When β-lithium gallate is calculated with r²SCAN, the mean electron mass is 0.42 electron masses.
When InGa<sub>4</sub>AsP<sub>4</sub> in I-4 is calculated with GGA-PBE, the mean electron mass is 0.09 electron masses.
When a 2D sheet of bismuth telluride in R-3m (3-layer) is calculated with vdW-DF-cx, the mean electron mass is 0.08 electron masses.
We ran GGA-PBE on a 2D sheet of ordered Sb<sub>2</sub>Se<sub>1.5</sub>Te<sub>1.5</sub> in Pm (2-layer) and found that its mean electron mass is 0.11 electron masses.
We ran GGA-PBE on NaLi<sub>2</sub>N<sub>3</sub>C<sub>3</sub>O<sub>3</sub> in Cm and found that its mean electron mass is 0.68 electron masses.
We ran LDA on CsRbNaScF<sub>6</sub> in F-43m and found that its mean electron mass is 6.28 electron masses.
When Mg<sub>3</sub>I<sub>5</sub>Cl in P31m is calculated with r²SCAN, the mean electron mass is 0.56 electron masses.
We ran GGA-PBE on In<sub>3</sub>Al<sub>3</sub>P<sub>2</sub>As<sub>4</sub> in C222 and found that its mean electron mass is 0.07 electron masses.
When a 2D sheet of alpha-vanadium pentoxide in Pmmn (1-layer) is calculated with PBE+D3(BJ), the mean electron mass is 2.40 electron masses.
We ran LDA on SrZrO<sub>2</sub> in R3m (remark: doubtful: the gap is so narrow that the bands may be inverted) and found that its mean electron mass is 1.18 electron masses.
When CsRb<sub>3</sub>Pt<sub>2</sub>Cl<sub>12</sub> in P-4m2 is calculated with r²SCAN (remark: doubtful), the mean electron mass is 0.79 electron masses.
We ran LDA on Al<sub>2</sub>B<sub>2</sub>P<sub>3</sub>N in P-6m2 and found that its mean electron mass is 0.26 electron masses.